Calculated properties

hcp Ru (10-12)[1-210] symmetrical tilt grain boundary containing Co, substituting for Ru, 2.92 solute atoms per nm² by r2SCAN (remark: the functionals differ on the solute's moment) -> m_Co, magnetic moment of the Co solute 1.49 Bohr magnetons
Co at the [1-10]-tilt Σ11 (113) symmetric grain boundary in fcc Cu, substituting for Cu, 3.14 solute atoms per nm² by PBEsol (remark: the solute's site lies off the boundary plane) -> m_Co, magnetic moment of the Co solute 1.21 Bohr magnetons
Co on the Al site at the Σ3 (111)[1-10] symmetric tilt grain boundary of CsCl-type NiAl, 1.76 solute atoms per nm² by LDA -> m_Co, magnetic moment of the Co solute 1.01 Bohr magnetons
Co occupying Si sites at the (011) twin plane in C54 TiSi2, 0.88 solute atoms per nm², with a the shortest axis and c the longest by LDA (remark: the functionals differ on the solute's moment) -> m_Co, magnetic moment of the Co solute 0.01 Bohr magnetons
Co substituting for Ru at the Σ3 (111)[1-10] symmetric tilt grain boundary in CsCl-type RuAl, 1.62 solute atoms per nm² by LDA (remark: the functionals differ on the solute's moment) -> m_Co, magnetic moment of the Co solute 0.00 Bohr magnetons
Co solute at the fcc Rh Σ7 (321)[-111] STGB, substituting for Rh, 1.23 solute atoms per nm² by LDA -> m_Co, magnetic moment of the Co solute 1.25 Bohr magnetons
Co_Si substitutional defect at the (110) twin boundary of MnP-type NiSi, 2.94 solute atoms per nm² by PBEsol -> m_Co, magnetic moment of the Co solute 0.96 Bohr magnetons
Co at the symmetric Σ9 (114)[1-10] tilt GB in W (bcc), substituting for W, 4.69 solute atoms per nm² by LDA (remark: the functionals differ on the solute's moment) -> m_Co, magnetic moment of the Co solute 0.00 Bohr magnetons